Calculated properties

At the RPBE level, B2 CuBe (remark: not checked against measurements) shows a ρ₀λ product (constant mean free path approximation) of 6.56 ×10⁻¹⁶ Ω m².
According to PBEsol, a MIM capacitor stack with an amorphous Al2O3 dielectric and TiN(001) electrodes (interface (2)) (remark: one small model of the interface; the same calculation in HSE06 failed its lab check) has a SBH for electrons at the metal/oxide contact of 0.45 eV.
At the r²SCAN+rVV10 level, a perovskite (SrTiO3)_8 cell with 1 O missing and Sc occupying 2 of the Ti positions (lowest-energy config. found, stress = 0, SG P1, pseudocubic a ≤ b ≤ c) (remark: this method missed its lab check; the cell is polar, so this may be a frozen ferroelectric's response; omits the quantum motion that keeps real SrTiO3 non-polar) shows a soft-mode frequency (E ∥ a) of 77 cm⁻¹, a frequency of the soft mode polarized along b of 34 cm⁻¹, a frequency of the c-polarised soft phonon of 74 cm⁻¹, a soft-mode fraction of the ionic dielectric constant along a of 0.41, a proportion of the ionic dielectric response along b arising from the soft phonon of 0.20 and a soft-mode fraction of the ionic dielectric constant along c of 0.29.
At the r²SCAN+rVV10 level, CF4 adsorbed at the bare (100) facet of TiN (non-dissociative adsorption, θ = 0.86 nm⁻²) (remark: the program warned about an electronic state) shows a shortest F-Ti bond length between adsorbate and surface of 2.75 Å and a largest change in C–F bond distance upon adsorption of 0.008 Å.
At the scalar-relativistic PBE0 level, a neutral Br atom interacting with a neutral W atom in vacuum (ΔE = E_pair − ΣE_atom, lowest electronic state identified) (remark: not checked against measurements; lacks spin-orbit coupling, which matters here) shows a potential energy of interaction with the atoms 1.1 Å apart of 132.9 eV, a potential energy of interaction with the atoms 1.2 Å apart of 86.37 eV, a potential energy of interaction with the atoms 1.3 Å apart of 55.23 eV, a potential energy of interaction with the atoms 1.4 Å apart of 35.09 eV, a potential energy of interaction with the atoms 1.5 Å apart of 21.80 eV and a potential energy of interaction with the atoms 1.6 Å apart of 12.80 eV.
According to transition-state theory on r²SCAN+rVV10, the reaction Si3H8(g) + H* → SiH3* + Si2H6(g) (exchange with a surface group; the molecule's Si atom gives one of its own H atoms to the leaving group, and takes the surface's) at a surface Si atom on H/Si(001)-(2×1) (in-plane supercell area 2.36 nm²) (remark: not checked against measurements) has a base-10 logarithm of the rate constant (s⁻¹) at 800 °C, with the adsorbed state as the initial state of 4.0 and a base-10 logarithm of the rate constant (s⁻¹) at 1000 °C, with the adsorbed state as the initial state of 5.4.
According to rev-vdW-DF2 on r²SCAN+rVV10 geometries, the reaction Ta-O + HF → Ta-F + H-O of one molecule with one Ta-O bond in Ta2O5 in non-crystalline form (a single typical 1.84 Å bond between the attacked Ta (bound to 6 O) and the leaving O (bound to 2 Ta, bond angle 145°)) (remark: not checked against measurements; a learned potential made the glass; the search is unsure in glasses with a metal) has a pre-reactive complex energy relative to the separated reactants (free molecule and empty glass) of 0.00 eV.
At the r²SCAN+rVV10//PBE0-D3(BJ) level, the gas-phase reaction CH3CCH → CH2CCH + H shows a 298 K enthalpy of reaction of 351.2 kJ mol⁻¹.
According to RPBE//rev-vdW-DF2, the surface reaction AlClI3_ads → AlClI2_ads + I_ads on RhAl(110), Al/Rh termination (remark: this method puts whole depositions too far uphill; a pose with a barely broken bond is lower) has an energy of reaction with all species adsorbed separately of -0.68 eV.
At the r²SCAN+rVV10//rev-vdW-DF2 level, CNH* → NH* + C* on Al-terminated θ-CuAl2(001) (remark: not checked against measurements) shows an energy of reaction with all species adsorbed separately of -1.44 eV.
At the PBEsol level, the Al adatom on the Al/Ru-terminated (103) surface of Os2Al3-type Ru2Al3 (bulk-truncated surface, most stable termination) (remark: not checked against measurements; uses lower magnetic states in which it wasn't relaxed) shows a 300 °C effective formation energy referred to the bulk crystal at stoichiometry of 0.32 eV.
At the rev-vdW-DF2 level, the reaction CH3CH(CH3)NH* → CH3CH(CH3)N* + H* on Al/Ni-terminated NiAl(110) shows a d(N–H) at the transition state for the bond being cleaved of 1.42 Å, a magnitude of the imaginary frequency at the transition state in the rigid-slab approximation of 1076 cm⁻¹, a net QTAIM charge on the adsorbate in the transition state of -1.12 e and a ZPE difference between transition state and initial state of -0.21 eV.
According to r²SCAN+rVV10 with HSE06 band edges, Cl_Te in rhombohedral GeTe (remark: this method missed its lab check) has a highest stable charge state of 1 e and a q_min (lowest stable charge state) of 0.00 e.
According to PBEsol, S substituting for Co at the coincidence interface of Si-terminated CoSi2(111) with N-terminated wurtzite AlN(000-1) (A = 1.10 nm² per solute, coincidence lattice of 9:13 surface meshes, azimuthal rotation 13.9°, AlN strained by 0.7% and 0.7%) (remark: the same calculation in r2SCAN missed its lab check; an idealized interface, with no sites tried inside the AlN; the conductor would break within itself first) has a Rice-Wang change in cleavage work per impurity atom (negative when embrittling), impurity left on the CoSi2 side of the cleaved interface of -1.75 eV.
According to transition-state theory on optB88-vdW//r²SCAN+rVV10, the reaction [C8H17O3P]H* + MoCl5 → [C8H17O3P]MoCl4* + HCl at a full inhibitor layer of octylphosphonic acid (bound by OctPO3H2 + NH2* → PC8H18O3* + NH3; 4.3 per nm²), less one molecule per cell, on amorphous Si3N4 with surface densities of 4.3 NH2 and 4.3 NH per nm² (supercell area 1.16 nm², p_gas = 10 Pa) (remark: not checked against measurements; an unconfirmed saddle; its edge-sharing tetrahedra may be unusually reactive; one patch of a glass that a learned potential made; the reference layer relaxed to a lower form; the slab has a lower form; with estimated vibrations) has an Arrhenius E_a of the reaction from the adsorbed state at 400 °C of 0.96 eV, a base-10 logarithm of the unimolecular rate constant from the adsorbed state in s⁻¹ at 400 °C of 4.6 and a log10 of the reactive sticking coefficient at 400 °C of -7.7.
According to r2SCAN, a Ga atom (bonded to 4 O; 2.47 Å from the defect) at interstitial H (charge -1; as a hydroxyl; nearest metals Zn at 2.4 Å, Ga at 2.5 Å, Zn at 2.5 Å, Zn at 2.5 Å and Ga at 3.0 Å) in amorphous Ga-Zn oxide (Ga:Zn = 1:2) (remark: such values missed their lab check; a learned potential made the glass; metals trap two of the electrons, and in HSE06 such forms are almost never as stable as charge +1; the sign means little, as η is near 1) has a ⁷¹Ga NMR quadrupolar coupling parameter C_Q of -19.3 MHz and an asymmetry η_Q of the quadrupole coupling tensor of 0.93.
According to PBEsol, Fe_W in W (remark: this method missed its lab check) has a ΔE^f (hydrostatic, ΔV/V_0 = -1.5%) of -113 meV, a ΔE^f (hydrostatic, ΔV/V_0 = +1.5%) of 103 meV, a ΔE_f at -2% biaxial strain in the (110) plane of -207 meV, a ΔE_f at +2% biaxial strain in the (110) plane of 132 meV, a strain-induced shift in formation energy, uniaxial stress along [100], ε = -1% of -39 meV and a strain-induced shift in formation energy, uniaxial stress along [100], ε = +1% of 26 meV.
At the transition-state theory on rev-vdW-DF2//r²SCAN+rVV10 level, the reaction SiH4(g) → SiH3* + H* (dissociative adsorption; SiH3 goes to the Al adatom and H to the Al rest atom) at an adatom and the nearest rest atom (bare Al and bare Al) on Al-adatom (2 × 2) structure of the clean AlN(0001) surface (A_cell = 1.00 nm²) (remark: r2SCAN+rVV10 missed its lab check on barriers; other bonds change too) shows a log10 of the number of barrier crossings per second per free site from the gas at 1 Torr and 1100 °C of 4.1, a log10 of the number of barrier crossings per second per free site from the gas at 1 Torr and 1350 °C of 4.1 and a log10 of the number of barrier crossings per second per free site from the gas at 1 Torr and 1600 °C of 4.0.
According to r²SCAN ΔSCF, a Ga atom (neighbours O at 1.88, 1.88, 1.93, 1.99 and 2.02 Å; nearest metal Ga at 2.86 Å) in InGaZnO4 (amorphous, quench rate = 270 K/ps) (no defects, quench #4) (remark: not checked against measurements; a learned potential made the glass) has a Ga 2p chemical shift in binding energy, referenced to the average of all Ga sites in the defect-free film of 0.26 eV.
At the a collision-limit estimate on ωB97M(2)//PBE0-D3(BJ) with Lindemann falloff level, the gas-phase reaction NbCl4 → NbCl3 + Cl (remark: not checked against measurements) shows a log10 of the upper-bound rate coefficient in s⁻¹ (300 °C, 100 Pa N2 buffer gas) of -19.7.
According to r²SCAN on r²SCAN+rVV10 geometries, a C atom (bonded to 3 H and C; C-C 1.50 Å; one of 2 alike) of gaseous (2,4-dimethylpentadienyl)(ethylcyclopentadienyl)ruthenium (Ru(EtCp)(dmpd)) (isolated-molecule calculation) has a net Bader charge of the carbon atom in the ground state of 0.14 e and a net Bader charge of the core-ionized carbon atom, core-hole charge included of -1.10 e.
At the r²SCAN + SOC + Boltzmann transport with a constant mean free path level, SrCu2Sn2 (space group C2/m, No. 12) (crystal structure from r²SCAN, cell edges b, c, a in order of increasing length) (remark: the same calculation in r2SCAN missed its lab check) shows an ordinary Hall coefficient R_0 in the weak-field limit at 295 K, averaged over directions (negative for electron-like carriers) of 2.18 ×10⁻¹⁰ m³/C.
At the a mean-field microkinetic model on r²SCAN+rVV10//rev-vdW-DF2 (worse than guessing on published processes) level, three-step thermal ALD of Mo on the Mo(111) surface with sequential MoOCl4, O2 and H2 exposures (doses: 10 Pa for 2 s then 100 Pa for 10 s then 100 Pa for 10 s, with 5 s purges) (remark: this model missed its lab check; saturation is unsure, as dense layers rebuild the surface; etching; that may be false, as this functional puts deposition too far uphill) shows a net Mo loading per cycle at T = 400 °C of -6.3 atoms/nm².
At the a collision-limit estimate on ωB97M(2)//PBE0-D3(BJ) level, the gas-phase reaction AlH3(PMe3) → AlH3 + PMe3 (remark: not checked against measurements) shows a log10(k∞,max/s⁻¹) at 200 °C of 5.4, a log10(k∞,max/s⁻¹) at 300 °C of 7.4 and a log10(k∞,max/s⁻¹) at 400 °C of 8.8.